Computed values

1. amorphous SiO₂ surface with Si-CH₃ species at an areal density of 4.1 nm⁻², O atom (in O2; bonded to O, and to C of the surface) of reacted O2 (turned into CH3O2 (with CH3 from the slab, on Si)), adsorbate coverage of 0.69 per nm²: HSE06 ΔSCF on r²SCAN+rVV10 geometries (remark: its lab check passed, but had no case like this; one small patch, and a learned potential made the glass; other products may be lower; less sure, as electrons probably drifted into a level that the hole pulls down) O 1s XPS binding energy referred to the vacuum level of the surface before adsorption and calibrated to a single measured peak 539.33 eV, ΔBE(O 1s) vs. the substrate peak 2.05 eV